First-principles data

Ga2SbSe (P4/mmm); MACE-MPA-0 (machine-learned potential); formation energy from the elements: -0.19 eV atom⁻¹
LuTeF (R3̄m); HSE06 hybrid DFT; ρ: 7.609 g/cc; average nearest-neighbor distance ⟨d_NN⟩: 2.670 angstrom; lattice constant a: 4.099 angstrom; c lattice constant: 28.94 angstrom; mean Lu-site bond distance (CN = 6): 2.670 angstrom
ordered Mg₀.₇₅Hg₀.₂₅Se (P4̄3m); HSE06 hybrid DFT; computed band gap: 2.30 eV
CdSnS2 (P63mc); r2SCAN+rVV10; computed direct band gap: 1.701 eV
intermetallic Ti₂Ni (I4/mmm), +2.4% (001) biaxial strain; EAM (force field) (remark: without LO-TO splitting); highest Γ-point phonon frequency: 280 cm-1
intermetallic VW (Fd3̄m); DFT (PBEsol); lowest ω_opt(Γ) (< 0 if imaginary): 192.4 cm-1
ZrTiMoCu (F-43m); PET-MAD-S 1.6 (machine-learned potential); bulk modulus K: 134 GPa
CdCN2 (R-3m); r2SCAN meta-GGA; V/N: 8.8 Å^3/atom